Simulation summary

Crystal, Symmetry, Case, Method, Result
trigonal Sb2AlAs3, P3m1, on the lattice of In2AlAs3, DFT-PBE, electronic DOS in a window of about ±0.2 eV centered on the Fermi energy 0.440 states/eV per atom
orthorhombic Hf2TiMoSi4 (hafnium titanium molybdenum silicide), Pmmm, at 12 GPa, RPBE, electronic DOS in a window of about ±0.2 eV centered on the Fermi energy 0.581 states/eV per atom
orthorhombic ordered Ba0.5Ca0.5CuSi, Pmm2, -, DFT-PBEsol, electronic DOS in a window of about ±0.2 eV centered on the Fermi energy 0.579 states/eV per atom
tetragonal Bi2O2Te, I4/mmm, -, DFT-PBE, electronic DOS in a window of about ±0.2 eV centered on the Fermi energy 0.048 states/eV per atom; Hill shear modulus 32.08 GPa; Young's modulus E in the Hill approximation 83.64 GPa; elastic tensor component C11 132.2 GPa; elastic tensor component C12 65.41 GPa; elastic tensor component C13 41.69 GPa
orthorhombic Sn3Pb3Si2 (tin lead silicide), Pmm2, -, DFT-PBE, electronic DOS in a window of about ±0.2 eV centered on the Fermi energy 0.182 states/eV per atom
CsCl-type InBi, -, -, DFT (LDA), electronic DOS in a window of about ±0.2 eV centered on the Fermi energy 0.577 states/eV per atom; ⟨vF⟩ 11.13 10⁵ m/s
HfZr2TiN4, Pmm2, "+1.5% uniaxial strain along [100], other dimensions held", PW91, electronic DOS in a window of about ±0.2 eV centered on the Fermi energy 0.380 states/eV per atom
Sr2TiBiO6, P4/mmm, -, DFT-r2SCAN, electronic DOS in a window of about ±0.2 eV centered on the Fermi energy 0.087 states/eV per atom